Calculated properties

Si-terminated C49-TiSi2(021) surface with one Si atom 5.1 Å below it replaced by Br, setting with a < c < b by BEEF-vdW on rescaled rev-vdW-DF2 geometries (remark: the same calculation in rev-vdW-DF2 missed its lab check on pure metals; the real surface would probably be partly covered by its own adatoms) -> E_sub (Br from HBr(g) − ½H2(g), Si to Si(s)) 3.07 eV
[Ga(C5H7O2)(H2O)4]²⁺ + C5H7O2⁻ = [Ga(C5H7O2)2(H2O)2]⁺ + 2 H2O (aqueous), ligand, in any protonation state: acetylacetonate by r2SCAN-D4/SMD//B3LYP-D4 with no outer waters (remark: the same calculation in ωB97M-V/SMD missed its lab check; the method's mean absolute error on like measurements is 10.1 log units) -> log stability constant (log₁₀ K) at 25 °C 20.2
amorphous In-Ga oxide (In:Ga = 2:1), In atom (with a share of the trapped electrons; neighbours O at 2.13, 2.16, 2.23, 2.31 and 2.45 Å; nearest metal Ga at 2.72 Å; 1.86 Å from the defect) at an O vacancy (charge 0; the missing O was bonded to 2 In and 1 Ga; nearest metals Ga at 1.7 Å, In at 1.9 Å, In at 2.4 Å, In at 3.0 Å and Ga at 3.1 Å) by r²SCAN (remark: not checked against measurements; a learned potential made the glass; with the core hole its sign may differ) -> In 1s BE shift (initial state only) vs. mean In BE of the defect-free film 0.20 eV, initial-state indium 1s core-electron binding energy minus that of the same atom without the defect 0.35 eV
amorphous oxide with a metal composition of In:Ga:Zn = 2:1:3, In atom (with a share of the trapped electrons; neighbours O at 2.16, 2.17, 2.25, 2.26 and 2.61 Å; nearest metal Zn at 2.62 Å; 2.06 Å from the defect) at an O vacancy (charge 0; the missing O was bonded to 2 In and 1 Zn; nearest metals Zn at 1.3 Å, In at 2.1 Å, In at 2.2 Å, Ga at 2.9 Å and Ga at 3.0 Å) by r²SCAN (remark: such values missed their lab check, which had only other elements; a learned potential made the glass) -> C_Q(¹¹⁵In) 261 MHz, asymmetry ηQ of the quadrupole coupling tensor 0.70
antiparallel bilayer of H-WTe2 on ZrS2 midway between AbC AcA and AbC BaB stacking, bottom-up stacking notation, uppercase anions, strained into a commensurate 1×1 cell by rev-vdW-DF2 (remark: not checked against measurements; rough, as the gap is nearly or fully closed; sensitive to the choice of valence shells) -> energy relative to AbC AcA stacking 32.95 meV per unit cell, vertical separation between the closest atomic planes of neighboring layers 3.278 Å
short-circuited CoSi2(001)/Hf0.5Zr0.5O2(001)/CoSi2(001) capacitor with a ferroelectric Pca2_1 film and Si-terminated electrodes, 8 cation planes thick, ordered alloy, fluorite-type CoSi2 strained to fit the film, abrupt single-domain model, polarization counted from cubic fluorite, with 1/2 H added for each outermost cation at its top interface by LDA on r2SCAN+rVV10 geometries (remark: not checked against measurements; the electrode is strained by up to 5.1%) -> up-minus-down polarization difference in n-type SBH, averaged over both electrodes -0.17 eV, energy difference between the two polarisation directions (upward minus downward) 0.50 J m-2
clean Ta(110) single-crystal surface, ordered monolayer of the carboxylic acid C7H5F9O2 (R-COOH → RCOO* + ½ H2, R = 1H,1H,2H,2H-perfluorohexyl), Γ = 3.72 molecules nm⁻², 2/cell by optB88-vdW on rev-vdW-DF2 geometries (remark: not checked against measurements; a carboxylate has bent over, and binds through its carbon too) -> average reaction energy per adsorbate (uncoated surface and gas as reference, negative = favourable) -4.14 eV
a-SiO2/β-Ga2O3(001), O atom (bonded to 2 Ga at 1.77 to 1.82 Å with an angle of 144°; 1.1 Å into the β-Ga2O3 from the interface) in a stack by HSE06 (remark: one small model of the interface) -> q_IAO(O) in the ground state -0.78 e
HfZrO4 (Pc), N on O's site next to N on O's site, polar orthorhombic phase, Hf and Zr in alternate (001) planes, charge +1, spin 1/2, on the O site with 1 Hf and 2 Zr at a mean 2.11 Å and the O site with 1 Hf and 2 Zr at a mean 2.11 Å, about C1 symmetry, nucleus: Zr with 5 O at 2.05 to 2.22 Å and 2 N at 2.06 to 2.20 Å, 2.06 Å from the atom with the most spin by HSE06 (remark: the isotropic part is numerically unsure by about 3 MHz; the isotropic part lacks core polarization) -> ⁹¹Zr principal hyperfine coupling constant of smallest magnitude 4.65 MHz, ⁹¹Zr hyperfine interaction tensor eigenvalue of second-largest magnitude 9.29 MHz, ⁹¹Zr principal hyperfine coupling constant of largest magnitude 10.4 MHz
α-quartz O2Si (P3_221, no. 154), pair made of a C substitutional on O and the Li interstitial (C_O–Li_i), charge state -1 by r²SCAN (remark: such values missed their lab check) -> initial-state Si 2p core-level binding energy shift relative to the pristine crystal for an atom 3.4 Å from the defect center -1.73 eV, initial-state Si 2p core-level binding energy shift relative to the pristine crystal for an atom 3.7 Å from the defect center -1.71 eV, initial-state Si 2p core-level binding energy shift relative to the pristine crystal for an atom 4.0 Å from the defect center -2.09 eV, initial-state O 1s core-level binding energy shift relative to the pristine crystal for an atom 4.0 Å from the defect center -1.10 eV, initial-state O 1s core-level binding-energy shift relative to the perfect crystal (single atom 4.3 Å from the defect center, lower value of the 2 inequivalent sites at that distance) -1.19 eV, mean O 1s BE shift vs. defect-free bulk in the initial-state approximation (2 atoms 4.3 Å from the defect centre, higher-valued of 2 groups at this distance) 0.04 eV
MoSi2 (I4/mmm), P trapped at a vacancy of Mo, P next to 7 Si and 1 Mo, including the vacancy's formation, P taken from PH3 with release of H2, removed Mo referred to the pure element by r2SCAN+rVV10 on rescaled r2SCAN geometries (remark: not checked against measurements; vacancy energies converge slowly with the cell's size in this crystal) -> solution energy E_sol excluding zero-point energy 5.75 eV, zero-point-corrected dissolution energy (zero-point term from r²SCAN) 5.57 eV
tetragonal O3SrTi, Hg substitutional on Ti (Hg_Ti), total magnetic moment 0 μB for q = +2 and 1 μB for q = +1 by r²SCAN (remark: one charge is never the lowest (negative U); depends on the cell's size; may include a distortion of the host itself; such values missed their lab check) -> relaxation energy in charge state +2, from the equilibrium geometry of charge state +1 0.84 eV, Huang–Rhys factor on the q = +2 potential energy surface, starting from the q = +1 structure 16, effective phonon energy ħΩ in charge state +2, along the +2/+1 configuration coordinate 43 meV, relaxation energy in charge state +1, from the equilibrium geometry of charge state +2 1.05 eV, Huang–Rhys factor on the q = +1 potential energy surface, starting from the q = +2 structure 19, effective phonon energy ħΩ in charge state +1, along the +2/+1 configuration coordinate 47 meV
an O vacancy near the interface of amorphous La2O3 on amorphous SiO2, 1.5 Å into the amorphous La2O3 from interface 2, at a site bonded to 4 La by HISS (remark: one site in one model; a nearby site is lower; a lower state of another sort isn't counted; not converged with the cell's size; a lower structure may be missing; the same calculation in HSE06 missed its lab check) -> effective correlation energy U for defect charge q = +1 0.11 eV
bulk La2O3 crystal (P-3m1), etch reaction 1/2 La2O3(s) + 3 Hacnac(g) → La(acnac)3(g) + 1.5 H2O(g) (acnac = 4-iminopent-2-en-2-olate) by HSE06-D3(BJ)//r2SCAN+rVV10 (remark: only r2SCAN+rVV10 has a lab check's verdict) -> energy change of the overall reaction per etched atom 0.97 eV
clean (001)-oriented monoclinic HfO2 surface, surface Hf atom (bonded to 4 O, and to O of the adsorbate; 0.9 Å below the adsorbate-free surface's top heavy atom) beside intact adsorbed H2O2, areal coverage of 0.95 per square nanometer by r2SCAN ΔSCF on r2SCAN+rVV10 geometries (remark: its lab check passed, but had no case like this; the surface is metastable, as it has a lower form; its calibration, in a metal, may not carry over; at best metastable, as a reacted form is lower; a bond of the surface opens; less sure for a transition metal in a compound) -> Hf 4f7/2 core-level binding energy (CLBE, from the surface's pre-adsorption vacuum level, aligned to one measured peak) 22.34 eV
polar Pca2₁ Hf0.5Zr0.5O2 with cation-site fractions of 6.25% Al and 6.25% Ta, (001) film, in-plane biaxial strain 0%, a single quasi-random Hf14Zr14Al2Ta2O64 configuration by r2SCAN+rVV10 -> mass per unit volume 8.186 g cm⁻³, effective frequency of the polar phonons 306 1/cm